* first-order saddle point on the gas-phase addition pathway from MoO₂F₂ + Si₂H₆ to MoO(SiH₃O)(SiH₃)F₂, singlet reaction channel: ωB97X-D3(BJ) Si-Si distance (breaking bond) 2.62 Å, Si-Si Mayer bond order (breaking bond) 0.52, Mo-Si distance (forming bond) 2.73 Å, Mo-Si Mayer bond order (forming bond) 0.56, Si-O distance (forming bond) 1.99 Å, Si-O Mayer bond order (forming bond) 0.51
* the aqueous cleavage of the Si-N bond of Si(NH2)2F-NHSiH3 (a cluster model of silicon nitride) by HF, 2 further explicit waters, etchant at 1 mol/L, associative path: ωB97M-V/SMD//B3LYP-D4 (remark: this method missed its lab check) electronic energy of the reactant complex relative to the separated reactants -41.0 kJ/mol, electronic energy of the first transition state relative to the separated reactants (Si-F forms) -35.4 kJ/mol, electronic energy of the first intermediate relative to the separated reactants (adduct) -124.8 kJ/mol, electronic energy of the second transition state relative to the separated reactants (Si-O forms and 2 H transfers) -61.3 kJ/mol, electronic energy of the second intermediate relative to the separated reactants (adduct) -161.9 kJ/mol, electronic energy of the third transition state relative to the separated reactants (H transfer) -112.2 kJ/mol
* β-Si₃N₄(0001) surface with 6.0 NH₂ and 6.0 NH groups per nm², N atom (in Cl4H5HfN3Ta; bonded to H, Ta and Hf) of the adsorbed product of the step Hf-N-H* + TaCl5 → Hf-N-TaCl4* + HCl (earlier: HfCl4 binds at N-H and loses Cl as HCl, then NH3 replaces the grafted group's Cl with NH2, releasing HCl (three times)), surface concentration Γ = 0.67 nm⁻²: r2SCAN ΔSCF on r2SCAN+rVV10 geometries (remark: not checked against measurements; the product may have lower forms) core-level N 1s binding-energy shift (relative to N bonded to 3 H in gaseous NH3) -5.58 eV, initial-state part of the N 1s shift (relative to N bonded to 3 H in gaseous NH3) -1.85 eV, final-state (screening) part of the N 1s shift (relative to N bonded to 3 H in gaseous NH3) -3.73 eV
* the gas-phase reaction Rh(acac)(C4H6) → Rh(acac) + butadiene, C4H6: butadiene, acac: acetylacetonato: a collision-limit estimate on ωB97M(2)//PBE0-D3(BJ) (remark: not checked against measurements; a ground state's spin is unsure) log10 of an upper bound on the high-pressure rate constant in s⁻¹ (200 °C) -16.8, log10 of an upper bound on the high-pressure rate constant in s⁻¹ (300 °C) -10.4, log10 of an upper bound on the high-pressure rate constant in s⁻¹ (400 °C) -5.9
* the fcc Rh(111) / 2 atomic planes of hcp Ti(0001) / fcc Rh(111) junction, listed from the bottom up, matched at 16:13:16 surface cells, strained by up to 1%, each crystal's close-packed rows turned from the last one's by 14° then 14°, the two leads twinned: LAK + Landauer transport (remark: the same calculation in r2SCAN missed its lab check on sharp joins of pure metals; an idealized interface; a lower structure may exist) specific resistance 1.44 fΩ m², mean electron reflection probability 76.3 %, Landauer conductance per area 0.5298 ×10¹⁵ S/m²
* I* + Si₂H₆* → HI* + SiH₃SiH₂* on Si-terminated TaSi₂(101̄2): harmonic transition-state theory on optB88-vdW//rev-vdW-DF2 (remark: the same calculation in rev-vdW-DF2 missed its lab check on barriers) log10 of the backward rate constant in s⁻¹ (300 °C, per site at unit coverages) 12.8
* a-In–Ga–Zn–O with cation ratio In:Ga:Zn = 4:2:3, Zn atom (bonded to 4 O; 2.61 Å from the defect) at interstitial H (charge -1; as a hydroxyl; nearest metals Zn at 2.4 Å, Zn at 2.6 Å, Ga at 2.7 Å, In at 2.8 Å and In at 2.8 Å): HSE06 on r2SCAN geometries (remark: such values missed their lab check; a learned potential made the glass; metals trap two of the electrons, and in HSE06 such forms are almost never as stable as charge +1) quadrupole coupling C_Q of ⁶⁷Zn 21.8 MHz
* an isolated pair of neutral Kr atoms, lowest electronic state found, spin-unrestricted: scalar-relativistic r2SCAN expectation value of S² (0.3 Å apart) 0.00, expectation value of S² (0.35 Å apart) 0.00, expectation value of S² (0.4 Å apart) 0.68, expectation value of S² (0.45 Å apart) 0.00, expectation value of S² (0.5 Å apart) 0.00, expectation value of S² (0.6 Å apart) 2.00
* a-In–Ga–Zn–O with cation ratio In:Ga:Zn = 1:3:2, Ga atom (bonded to 4 O; 3.41 Å from the defect) at interstitial H (charge -1; as H on metal; nearest metals Zn at 1.7 Å, Zn at 1.7 Å, Ga at 2.8 Å, Ga at 3.0 Å and Ga at 3.4 Å): HSE06 on r2SCAN geometries (remark: such values missed their lab check; a learned potential made the glass; usually not the lowest form at this charge) quadrupole coupling C_Q of ⁷¹Ga -16.6 MHz
* polar orthorhombic (Pca21) Hf0.5Zr0.5O2 with Ge on 6.25% of the cation sites, (111) film at -2% biaxial strain, one quasi-random Hf15Zr15Ge2O64 cell: LDA (remark: not checked against measurements) mean static permittivity (at fixed strain) 23.2, static permittivity normal to the film (at fixed strain) 25.4, mean optical permittivity 5.30, static permittivity along the long axis a (at fixed strain) 19.2, static permittivity along b (at fixed strain) 24.4, static permittivity along the polar axis c (at fixed strain) 26.2
* gas-phase ion-pair formation e⁻ + Ti(NEtMe)4 → Ti(NEtMe)3⁺ (rearranged) + NEtMe⁻ + e⁻: r2SCAN-D4//ωB97X-D3(BJ) (remark: not checked against measurements) thermochemical threshold energy at 0 K 7.83 eV
* gaseous tin tetraiodide (SnI4), Sn atom (bonded to 4 I), isolated gas-phase molecule: r2SCAN on r2SCAN+rVV10 geometries Bader charge of Sn (ground state) 1.27 e, Bader charge of Sn (with the core hole, counting its charge) 1.16 e